Calculations on the etch step CH3F(g) → CH3 (on 1 O) + F (on 2 Sr) (CH3F breaking its C-F bond) on bare (001) face of tetragonal-phase SrTiO₃, terminated by a SrO plane (surface area of 1.21 nm² per cell) with r²SCAN+rVV10 yield a Bader charge on the reacting Sr atom in the transition state of 1.63 e, a Bader charge on the reacting O atom in the transition state of -1.23 e, a Bader charge on the reacting C atom in the transition state of 0.25 e and a Bader charge on the reacting F atom in the transition state of -0.69 e.